ordered PbHf0.5Ti0.5O3 in I4/m, no. 87, +3% [100] uniaxial strain, lateral dimensions fixed by MACE-MPA-0 (machine-learned potential) => energy relative to the unstrained cell 9.069 meV/atom, uniaxial stress, positive in tension 6.922 GPa
rutile (TiO2), biaxial ε_∥ = +2.4%, (001) plane by DFT-PBEsol => energy relative to the unstrained cell 12.33 meV/atom, mean in-plane stress, positive in tension 8.001 GPa
ordered Hf0.5Zr0.5Se2 in P-3m1, no. 164, biaxial ε_∥ = +0.75%, (0001) plane by PBE+D3(BJ) => energy relative to the unstrained cell 1.112 meV/atom, mean in-plane stress, positive in tension 1.006 GPa
LuGa3O6 in Cm, no. 8, biaxial ε_∥ = +1.2%, (010) plane by DFT-PBE => energy relative to the unstrained cell 2.708 meV/atom, mean in-plane stress, positive in tension 3.225 GPa
PdNiGe2 in P2_1/m, no. 11, biaxial ε_∥ = +3%, (010) plane by CHGNet 0.3.0 (machine-learned potential) => energy relative to the unstrained cell 4.529 meV/atom, mean in-plane stress, positive in tension 1.663 GPa
CuInSn2P4 in I-4, +2.4% uniaxial strain along [001] by DFT-PBEsol => energy relative to the unstrained cell 2.813 meV/atom, uniaxial stress, positive in tension 1.716 GPa
LuCu5 in F-43m, +2% biaxial strain in the (001) plane, other dimensions held by PET-OMAD-S (machine-learned potential) => energy relative to the unstrained cell 8.432 meV/atom, mean in-plane stress, positive in tension 4.771 GPa
ordered CdS0.5Se0.5 in Cm, no. 8, shear strain of +3% between the [100] and [010] directions by PET-MAD-S 1.6 (machine-learned potential) => energy relative to the unstrained cell 1.074 meV/atom, shear stress 0.405 GPa
Sr2TiNbO6 in I4/m, no. 87, biaxial ε_∥ = -3%, (001) plane by MACE-MPA-0 (machine-learned potential) => energy relative to the unstrained cell 22.13 meV/atom, mean in-plane stress, positive in tension -9.560 GPa
PbZn3Se2Te2 in Cm, no. 8, biaxial ε_∥ = +2.4%, (010) plane by DFT-PBEsol => energy relative to the unstrained cell 6.562 meV/atom, mean in-plane stress, positive in tension 1.665 GPa
LiCa3MgB3N6 in R-3m, +1.2% biaxial strain in the (0001) plane by BLYP => energy relative to the unstrained cell 2.216 meV/atom, mean in-plane stress, positive in tension 2.235 GPa
NaGe5 in P-421m, -2% uniaxial strain along [110] by DFT (r2SCAN) (remark: doubtful) => energy relative to the unstrained cell 4.088 meV/atom
La2TaNbO8 in C2, -2.25% biaxial strain in the (100) plane, other dimensions held by DFT-PBEsol => energy relative to the unstrained cell 14.66 meV/atom, mean in-plane stress, positive in tension -7.830 GPa
InGaO3 in R32, no. 155, biaxial ε_∥ = -0.75%, (10-10) plane by CHGNet 0.3.0 (machine-learned potential) => energy relative to the unstrained cell 0.832 meV/atom, mean in-plane stress, positive in tension -1.438 GPa
ThB12 in Fm-3m, no. 225, biaxial ε_∥ = -1.2%, (111) plane by CHGNet 0.3.0 (machine-learned potential) => energy relative to the unstrained cell 2.279 meV/atom, mean in-plane stress, positive in tension -3.864 GPa
zinc-blende GaN in F-43m, +1.5% biaxial strain in the (001) plane, other dimensions held by GFN1-xTB (tight binding) => energy relative to the unstrained cell 3.869 meV/atom, mean in-plane stress, positive in tension 3.090 GPa
corundum-type Ti2O3 in R-3c, no. 167, +1% equibiaxial strain in (10-10), other strain components zero by DFT (LDA) => energy relative to the unstrained cell 3.476 meV/atom, mean in-plane stress, positive in tension 5.434 GPa
Zr2GeSiO8 in P-4m2, +1.5% biaxial strain in the (100) plane by rigid-ion Morse (force field) => energy relative to the unstrained cell 3.961 meV/atom, mean in-plane stress, positive in tension 1.699 GPa
In2Ga2Se3Te in Fmm2, +1.8% shear strain between [010] and [001] by vdW-DF-C09 => energy relative to the unstrained cell 0.369 meV/atom, shear stress 0.264 GPa
ordered PbS0.2Se0.8 in I4/mmm, no. 139, biaxial ε_∥ = -1.5%, (110) plane by DFT-PBE => energy relative to the unstrained cell 5.732 meV/atom, mean in-plane stress, positive in tension -2.141 GPa
D019 Ti3Ga in P63/mmc, -0.75% biaxial strain in the (0001) plane by PET-OMat-S (machine-learned potential) => energy relative to the unstrained cell 1.477 meV/atom, mean in-plane stress, positive in tension -1.986 GPa
BaMnGe in P4/nmm, -2.4% biaxial strain in the (001) plane by CHGNet 0.3.0 (machine-learned potential) => energy relative to the unstrained cell 4.023 meV/atom, mean in-plane stress, positive in tension -0.769 GPa
AgHgIn6 in P-6m2, -1% biaxial strain in the (0001) plane by PET-MAD-S 1.6 (machine-learned potential) (remark: doubtful: it relaxed to a cell whose proportions differ from the given one's by over 8%) => energy relative to the unstrained cell 0.643 meV/atom, mean in-plane stress, positive in tension -0.471 GPa
ordered Mg0.25Zn0.75O in Amm2, no. 38, -3.6% [010] uniaxial strain, lateral dimensions fixed by r²SCAN+D3(BJ) => energy relative to the unstrained cell 10.97 meV/atom, uniaxial stress, positive in tension -8.326 GPa
Ba3BPO3 in P6_3/mmc, no. 194, +2% equibiaxial strain in (0001), other strain components zero by DFT-PBE => energy relative to the unstrained cell 7.675 meV/atom, mean in-plane stress, positive in tension 2.504 GPa
SiO2 in P6222, +1.5% uniaxial strain along [1-100] by MACE-MPA-0 (machine-learned potential) => energy relative to the unstrained cell 1.286 meV/atom, uniaxial stress, positive in tension 1.983 GPa
paramelaconite (Cu4O3), biaxial ε_∥ = +2.4%, (001) plane by MACE-MPA-0 (machine-learned potential) => energy relative to the unstrained cell 4.815 meV/atom, mean in-plane stress, positive in tension 2.568 GPa
SnGeSi4 in P-1, no. 2, -1.5% [010] uniaxial strain, lateral dimensions fixed by MACE-MPA-0 (machine-learned potential) => energy relative to the unstrained cell 2.191 meV/atom, uniaxial stress, positive in tension -2.041 GPa
ordered In0.8Al0.2P in R3m, no. 160, under uniaxial strain of -2% in the [0001] direction by PET-OMat-S+D3(BJ) (machine-learned potential) => energy relative to the unstrained cell 3.527 meV/atom, uniaxial stress, positive in tension -2.267 GPa
ordered Hg0.125Cd0.875S0.75Te0.25 in P3m1, no. 156, +2% equibiaxial strain in (0001), other strain components zero by Stillinger-Weber (force field) => energy relative to the unstrained cell 8.615 meV/atom, mean in-plane stress, positive in tension 2.455 GPa
sphalerite (ZnS), under uniaxial strain of -1.6% in the [110] direction by SevenNet-l3i5 (machine-learned potential) => energy relative to the unstrained cell 1.352 meV/atom, uniaxial stress, positive in tension -1.338 GPa
BaSrTi2O6 in I4mm, +3% shear strain between [001] and [100] by SevenNet-0 (machine-learned potential) (remark: doubtful: the reference from which the result counts may be unsound) => energy relative to the unstrained cell 2.278 meV/atom